First-principles data

[HSE06 hybrid DFT] BaGa12O19 (space group P63mc): calculated Eg = 4.1 eV
[r2SCAN meta-GGA] Nd4Mg3Os2 (space group P2/m), (100) surface: DFT-r2SCAN adsorption energy of atomic hydrogen = -0.63 eV
[HSE06 hybrid DFT] wurtzite MgSe: net magnetic moment μ = 0.0 μB/atom
[HSE06 hybrid DFT] Ba3P6O6N8 (space group P-3): calculated Eg = 6.0 eV
[r2SCAN meta-GGA] Dy2SeS (space group R3m): modulus of rigidity = 56 GPa, Young's modulus (Y) = 139 GPa
[HSE06 hybrid DFT] double perovskite La2CoIrO6: V/N = 12 Å³ per atom
[r2SCAN meta-GGA] La2Rh4Bi3 (space group Cmce): net magnetic moment μ = 0.0 μB/atom
[r2SCAN meta-GGA] ordered Hf0.5Zr1.5C (space group R-3m): formation energy per atom = -0.7 eV per atom
[r2SCAN meta-GGA] Bi7TiRu16O48 (space group P-31m): formation energy per atom = -1.2 eV per atom
[HSE06 hybrid DFT] AuSCN (space group R3m): calculated lowest direct bandgap = 2.73 eV, calculated SOC-corrected band gap = 2.06 eV
[r2SCAN meta-GGA] CaAgAsO4 (space group Pnma): net magnetic moment μ = 0.0 μB/atom
[r2SCAN meta-GGA] HfMoN (001) (space group P4/nmm) (remark: on (001), O next to Hf, H to Hf and N): energy barrier for H2O dissociation from the molecularly adsorbed state (r²SCAN) = 0.34 eV, r2SCAN transition-state energy for H2O dissociation = -0.36 eV